First-principles data

## Cd2ZnCl6, two-dimensional crystal, in-plane strain: +3.6%, biaxial
LDA results
VBM depth below vacuum: 8.06 eV

## BiSbS3, two-dimensional crystal, εyy = +1.5%, other strain components zero, y in-plane and ⊥ shortest lattice vector
PBE results
remark: doubtful
VBM depth below vacuum: 6.13 eV

## bismuth telluroiodide, two-dimensional crystal, in-plane strain: -1%, biaxial
HSE03 results
remark: doubtful
VBM depth below vacuum: 6.17 eV

## WMoS3Se, two-dimensional crystal
PBEsol results
remark: doubtful
VBM depth below vacuum: 5.91 eV